Calculated properties

When the (100) surface of CoPtSi₂ (#31) (5.1-Å-thick slab) is calculated with PBEsol, the D(E) averaged from about 0.2 eV below to about 0.2 eV above EF is 0.507 states/eV per atom.